Computed values

Formula; Space group; System; Theory; Result
ScBa2TaO6; P4/mmm; P4/mmm order with 67% unlike pairs; PW91; relative energy E_rel (reference: Pmm2 ordering) -34.85 meV atom⁻¹
SnMoSe3Te; P3m1; -; r2SCAN; density of states within about 0.2 eV of the Fermi energy 0.284 states/eV per atom